r2SCAN meta-GGA predicts that Sr8La3Ru3O21 in P1 has a mean Bader charge (Sr) of 1.60 e, a mean Bader charge (La) of 2.13 e, a mean Bader charge (Ru) of 2.13 e and a mean Bader charge (O) of -1.22 e.
r2SCAN+rVV10 predicts that NaTlReCl₆ in P3̄1c has a mean Bader charge (Na) of 0.88 e, a mean Bader charge (Tl) of 0.80 e, a mean Bader charge (Re) of 1.84 e and a mean Bader charge (Cl) of -0.59 e.